DFT results

## TiN(111) + 1 ML O (next-layer N sites) + 1/3 ML H (on O), reaction O-H* + Hf(NMe2)4 → O-Hf(NMe2)3* + HNMe2 (Hf(NMe2)4 = tetrakis(dimethylamido)hafnium) at a full inhibitor layer of trimethoxy(propyl)silane (bound by Si(nPr)(OMe)3 + H* → SiC5H13O2* + CH4O; 1.8 per nm²), less one molecule per cell,, surface cell area 1.62 nm²
optB88-vdW//r2SCAN+rVV10 results
remark: not checked against measurements
reaction energy before product desorption, relative to the separated reactants: -2.37 eV

## monoclinic Ga2O3, H at an interstitial site neighboring a Fe-on-Ga substitution, charge +1, spin 5/2, on the Ga site with 6 O at a mean 2.00 Å, about Cs symmetry, nucleus: Ga with 6 O at 1.93 to 2.08 Å, 3.06 Å from the atom with the most spin, mean of 2 alike
HSE results
⁶⁹Ga quadrupolar coupling constant CQ: 9.29 MHz
quadrupolar asymmetry parameter ηQ: 0.34
Voronoi spin population of the atom: 0.003 electrons
site-projected net spin of s character (PAW sphere): 0.001 electrons
p contribution to the site's PAW-sphere spin magnetisation: 0.002 electrons
integrated d spin density inside the atomic PAW sphere: 0.001 electrons

## intermediate in the gas-phase ligand-exchange reaction NbI5 + AlCl3 → NbClI4 + AlCl2I, spin multiplicity 1, containing both the breaking and the forming bonds
ωB97X-D3(BJ) results
Nb–I separation for the bond that undergoes scission in the reaction: 2.91 Å
bond order (Mayer) of the Nb–I bond broken on going from reactants to products: 0.70
Al–Cl separation for the bond that undergoes scission in the reaction: 2.21 Å
bond order (Mayer) of the Al–Cl bond broken on going from reactants to products: 0.76
r(Nb–Cl) for the bond made in the reaction: 2.65 Å
Mayer bond order for the niobium–chlorine bond established in the course of the reaction: 0.54

## clean molybdenum (110) surface, reaction Ru(dmbd)(CO)3 → Ru(dmbd)(CO)2* + CO* (Ru(dmbd)(CO)3 = tricarbonyl(2,3-dimethylbutadiene)ruthenium), surface cell area 1.12 nm²
rev-vdW-DF2//r2SCAN+rVV10 results
remark: not checked against measurements
adsorbed-product state energy with respect to the isolated reactants (with annealing of the surface): -5.06 eV

## the aqueous cleavage of the Mo-O bond of MoO2(OH)-OMoO2OH (a cluster model of MoO3) by OH⁻, 3 further explicit waters, etchant at 1 mol/L, hydrolysis
ωB97M-V/C-PCM//B3LYP-D4 results
remark: this method missed its lab check; the change with temperature is unreliable; the metal has fewer neighbors than in many solids, so may react far more easily than its film; the metal may hold too few waters; ωB97M-V's barriers on metals are below measured ones; forms with a further bridge, which can be much lower, were left out
log10 k (Eyring, per bond, k in s⁻¹, 80 °C, 1 M etchant): 9.9

## Si-I, substitutional Sn atom neighboring a substitutional N atom, charge 0, C3v symmetry, local vibrational mode: the only one, 2-fold degenerate
PBEsol at r2SCAN's lattice results
harmonic wavenumber for a supercell of 64 lattice sites with single-k-point sampling: 522 cm^-1

## amorphous InGaZnO4 (cooled at 3 K/ps), In atom (bonded to 6 O; to 5 O without the defect; 2.53 Å from the defect) at interstitial H (charge -1; as a hydroxyl; nearest metals In at 2.3 Å, Ga at 2.5 Å, In at 2.5 Å, Ga at 2.8 Å and Zn at 3.0 Å)
r²SCAN results
remark: such values missed their lab check, which had only other elements; a learned potential made the glass; metals trap two of the electrons, and in HSE06 such forms are almost never as stable as charge +1
¹¹⁵In NQCC (C_Q): 361 MHz
ηQ: 0.04

## a-Al2O3 with an OH site density of 7.2 sites/nm², reaction O-H* + MoCl5 → O-MoCl4* + HCl at a full inhibitor layer of butyltrihydroxysilane (bound by Si(nBu)(OH)3 + OH* → SiC4H11O3* + H2O; 3.6 per nm²), less one molecule per cell,, surface cell area 1.11 nm²
r2SCAN+rVV10 results
remark: not checked against measurements; a product has no bond to the surface, and might desorb; one patch of a glass that a learned potential made; the reference layer relaxed to a lower form; the separated products may be too high; the slab has a lower form
energy of the separated products relative to the separated reactants: -1.20 eV

## the reaction COOH* → CO2* + H* on Si-terminated CoSi2(111)
rev-vdW-DF2 results
remark: not checked against measurements
energy change of the surface reaction, each species adsorbed on its own: -0.33 eV

## AlN (wurtzite), La content 33.3% of cation sites, film orientation (0001), +1% biaxial strain, single quasi-random Al32La16N48 supercell, mono-domain
GGA-PBEsol results
remark: not checked against measurements
e33: 1.42 C/m²
e31: -0.83 C/m²
e15: -0.76 C/m²
e31,eff of a substrate-clamped thin film: -1.48 C/m²

## the gas-phase reaction Ti(NMe2)3(OSiH3) → Ti(NMe2)3 + OSiH3
a collision-limit estimate on PBE0-D3(BJ) results
remark: not checked against measurements
log10 of the upper limit to the high-pressure-limit rate constant (s⁻¹) at 200 °C: -36.9
log10 of the upper limit to the high-pressure-limit rate constant (s⁻¹) at 300 °C: -27.2
log10 of the upper limit to the high-pressure-limit rate constant (s⁻¹) at 400 °C: -20.3

## clean copper (111) surface, reaction RuCp2 → C10H9Ru* + H* (by C-H scission; RuCp2 = bis(cyclopentadienyl)ruthenium) at a full inhibitor layer of acetic acid (bound by AcOH → C2H3O2* + ½ H2; 6.7 per nm²), less one molecule per cell,, surface cell area 1.48 nm²
r2SCAN+rVV10 results
remark: not checked against measurements; an unconfirmed saddle; the inhibitors move aside, over an unknown barrier
apparent barrier (transition state vs. separated reactants): 1.74 eV
surface reaction barrier starting from the adsorbed state: 2.38 eV
TS energy on the inhibited surface relative to that on the uninhibited surface, each at its best site: 1.52 eV

## Pca2_1 ZrO2 (011) slab in vacuum (8 cation layers), polar axis: c, biaxial strain: -1.5%, adsorbates per 37 Å² cell: 1 OH⁻ (positive face) + 1 H⁺ (negative face)
r2SCAN+rVV10 results
remark: not checked against measurements
effective coordination number (ECN) in cation layer 7, counting from the positively polarised face: 6.8
effective coordination number (ECN) in cation layer 8, counting from the positively polarised face: 5.3

## HCO/Ru(10-11) adsorption system
optB88-vdW//rev-vdW-DF2 results
remark: the same calculation in rev-vdW-DF2 missed its lab check
formation energy relative to CH4(g), H2O(g) and H2(g): 0.56 eV

## aqueous cleavage of the Si-H bond of Si(BH3⁻)(SiH3)(OH)-H (a cluster model of silicon with boron) by F⁻, 3 added explicit waters, c(etchant) = 1 mol/L, along the associative path
LC-ωPBE-D3(BJ)/SMD//B3LYP-D4 results
remark: this method missed its lab check; continuum solvation is poor at so high a charge
overall free-energy barrier ΔG‡ (25 °C, largest climb from the reactants or any earlier minimum): 115.9 kJ/mol
log10 k (Eyring, per bond, k in s⁻¹, 25 °C, 1 M etchant): -7.5

## C at the Σ9 (114)[1-10] symmetric tilt grain boundary in fcc Ir, most stable interstitial site, one solute atom per 1.25 nm²
r²SCAN results
remark: this method missed its lab check
energy change on moving the solute from an interstitial site in bulk Ir to the segregation site: -1.83 eV

## α-quartz SiO2(0001) (9.7 geminal silanols per nm²) with adsorbed HfCl4, molecular adsorbate, areal density 0.70 nm⁻²
r2SCAN+rVV10 results
remark: this method missed its lab check
binding energy to the surface (negative if bound): -1.20 eV

## XeF2 adsorbed on hydroxylated monoclinic HfO2(-111), with 2.3 terminal OH, 2.3 bridging OH and 2.3 H2O per nm², molecular adsorbate, areal density 0.76 nm⁻²
rev-vdW-DF2//r2SCAN+rVV10 results
remark: not checked against measurements; at best metastable, as a reacted form is lower in r2SCAN+rVV10
binding energy to the surface (negative if bound): -0.47 eV

## surface reaction Al(C2H5)(ads) + H(ads) → Al(ads) + C2H6(ads) on Al/Rh-terminated RhAl(110)
rev-vdW-DF2 results
remark: this method puts whole depositions too far uphill
energy change of the surface reaction, each species adsorbed on its own: 0.57 eV

## gaseous TiOBr, name: bromooxotitanium
binary-encounter-Bethe (BEB) theory on Hartree-Fock orbitals with an ωB97M-V threshold results
remark: not checked against measurements; its ionization threshold is unsure; Hartree-Fock's electronic state may differ from DFT's
total EI cross section (10 eV): 0.127 Å²
total EI cross section (12 eV): 0.550 Å²
total EI cross section (15 eV): 2.05 Å²
total EI cross section (20 eV): 4.28 Å²
total EI cross section (30 eV): 6.87 Å²
total EI cross section (50 eV): 8.76 Å²

## oxygen vacancy near the a-Al2O3/a-InGaZn4O7 interface, at a depth of 2.2 Å in amorphous InGaZn4O7 from interface 1, 4-fold coordinated by Zn
HSE results
remark: one site in one model; a metastable level; the glass itself may hold the carrier; this method missed its lab check
ε(+1/0) − E_VBM, a-InGaZn4O7: 1.64 eV
(+1/0) charge transition level below the CBM of amorphous InGaZn4O7: 0.84 eV
ε(+1/0) − E_VBM, a-Al2O3: 1.43 eV
(+1/0) charge transition level below the CBM of amorphous Al2O3: 4.01 eV

## gaseous Ru(NH3), name: ammineruthenium
ωB97M-V//ωB97X-D3(BJ) results
remark: a ground state's spin is unsure
proportion of Ru 5s character in the vertically ionised molecular orbital: 85 %
proportion of the orbital vacated on vertical ionisation lying outside the occupied shells of the free atoms: 5 %
root-mean-square radius of the orbital emptied on vertical ionisation: 2.1 Å

## gas-phase ion-pair formation e⁻ + MeSO3H → CH3SO3⁺ (rearranged) + H⁻ + e⁻, parent molecule: methanesulfonic acid
CCSD(T)//ωB97X-D3(BJ) results
remark: not checked against measurements
0 K thermochemical limit for the reaction: 12.45 eV

## isolated neutral Ar–Ar atom pair, lowest electronic state found, head-on collision, vs. center-of-mass energy
scalar-relativistic MP2 results
remark: the same calculation in r2SCAN missed its lab check on noble gases' repulsion below 80 eV; less sure, as one determinant describes the pair poorly
minimum interatomic separation R_min in a collision at 100 eV: 0.987 Å
minimum interatomic separation R_min in a collision at 3000 eV: 0.2936 Å

## CH2CCH adsorbed on Ni/Si-terminated NiSi(111)
rev-vdW-DF2 results
remark: this method missed its lab check
formation energy (reference species: CH4(g), H2(g)): 2.73 eV

## amorphous InZnO_x (In/Zn = 2/1), In atom (bonded to 6 O; 2.59 Å from the defect) at interstitial H (charge -1; as a hydroxyl; nearest metals Zn at 2.5 Å, Zn at 2.6 Å, In at 2.6 Å, In at 2.6 Å and In at 2.8 Å)
r²SCAN results
remark: not checked against measurements; a learned potential made the glass; it may ionize in a larger cell; metals trap two of the electrons, and in HSE06 such forms are almost never as stable as charge +1; includes a lasting rearrangement of the glass; without the cell's charged background, about 0.2 eV higher per unit of positive charge; with the core hole its sign may differ
initial-state In 1s core-level shift (CLS) from the mean In binding energy in the defect-free film: 0.21 eV
initial-state contribution to the In 1s binding energy shift, referenced to the same atom with no defect present: 0.02 eV

## single layer of NbOI2-type NbOI2, at +2% strain along the metal-oxygen chain axis with the other axis held, uniform polarization reversal at fixed lattice, at the transition state
r2SCAN+rVV10 results
remark: not checked against measurements
d_min(Nb–O) for Nb with CN = 6: 1.80 Å
longest Nb–O bond distance at the 6-coordinate Nb site: 2.17 Å
d_min(Nb–I) for Nb with CN = 6: 2.78 Å
longest Nb–I bond distance at the 6-coordinate Nb site: 2.89 Å

## [WO2F3(H2O)]− in water, dist. oct., spin mult. 1
ωB97M-V/SMD//B3LYP-D4 with no outer waters results
smallest W–F Wiberg bond index (WBI): 0.47
largest Wiberg index of any bond between tungsten and fluorine: 0.59
smallest Wiberg bond order between W and an oxo ligand: 1.60
highest WBI among the W–oxo bonds: 1.68
Wiberg index of the tungsten–water bond: 0.19

## NaCl-type HfC
r2SCAN+rVV10//rev-vdW-DF2 results
remark: not checked against measurements
enthalpy of formation at 298 K (harmonic approximation): -1.150 eV atom⁻¹

## bare Rh(111), surface Rh atom (bonded to 9 Rh, and to Cl of the adsorbate; 0.1 Å above the adsorbate-free surface's top heavy atom; one of 6 alike) beside reacted Cl2 (split into 2 × Cl (on Rh)), coverage 1.01 per nm²
r2SCAN ΔSCF on r2SCAN+rVV10 geometries results
remark: other products may be lower
BE(Rh 3d5/2) relative to the Fermi edge with single-line experimental calibration: 306.87 eV
Rh 3d5/2 binding energy shift relative to the substrate peak: -0.35 eV
Rh 3d5/2 BE shift from the substrate line (initial-state part only): -0.40 eV
relaxation contribution to the Rh 3d5/2 chemical shift with respect to the substrate peak: 0.05 eV

## khatyrkite (CuAl2), Cr-on-Cu substitution
GGA-PBEsol results
remark: not checked against measurements
change in defect formation energy at -1.5% volumetric strain under hydrostatic deformation: 22 meV
change in defect formation energy at +1.5% volumetric strain under hydrostatic deformation: -22 meV
change in defect formation energy at -2% biaxial strain in the (001) plane: 107 meV
change in defect formation energy at +2% biaxial strain in the (001) plane: -96 meV
ΔEf at -1% strain under uniaxial stress along [100]: 16 meV
ΔEf at +1% strain under uniaxial stress along [100]: -15 meV

## Ni(111) (FM state) with N on one Ni site 4.0 Å deep, optimized geometry has N off its nominal site
r2SCAN+rVV10 on rescaled rev-vdW-DF2 geometries results
remark: the same calculation in rev-vdW-DF2 missed its lab check on pure metals
ΔE for host + NH3(g) → host with N replacing one Ni + 3/2 H2(g) + Ni(s, ferromagnetic): 3.03 eV